## adlayer of TaCp on Al-terminated Al3Ta(110), 1.4 nm² surface supercell
rev-vdW-DF2 results
Φ at 0.7 adsorbates per nm²: 3.87 eV
average QTAIM (Bader) charge per adsorbate at 0.7 nm⁻²: -0.41 e
Φ at 1.4 adsorbates per nm²: 3.67 eV
average QTAIM (Bader) charge per adsorbate at 1.4 nm⁻²: -0.16 e
Φ at 2.9 adsorbates per nm²: 3.61 eV
average QTAIM (Bader) charge per adsorbate at 2.9 nm⁻²: -0.24 e